r2SCAN with HSE06 band edges predicts that rhenium replacing molybdenum in LiInMo3O8 [P3m1, no. 156] (remark: further charges may be stable) has a PL FWHM (300 K, hole capture, initial charge 0) of 0.46 eV. r2SCAN with HSE06 band edges predicts that aluminum replacing titanium in BaMg3TiN4 [Cm, no. 8] (remark: further charges may be stable) has an emission FWHM at 300 K for electron capture in charge state 0 of 0.42 eV.